As3CdIn3Li3P3Zn2 (Pmm2); r²SCAN; smallest principal effective mass of holes: 0.10 mₑ; maximum eigenvalue of the hole effective-mass tensor: 3.30 mₑ; density of states effective mass of holes m_dh: 0.54 mₑ; energy separation between the highest and second-highest valence bands at the VBM k-point: 0.16 eV; minimum VB1–VB2 splitting over states near the VBM: 0.10 eV; magnitude of the exchange splitting of the valence band edge: 0.00 eV
Cs2Cd3Te4 (Ibam); r2SCAN+rVV10; smallest principal effective mass of holes: 0.35 mₑ; maximum eigenvalue of the hole effective-mass tensor: 2.18 mₑ; density of states effective mass of holes m_dh: 1.11 mₑ; energy separation between the highest and second-highest valence bands at the VBM k-point: 0.12 eV; minimum VB1–VB2 splitting over states near the VBM: 0.03 eV; magnitude of the exchange splitting of the valence band edge: 0.00 eV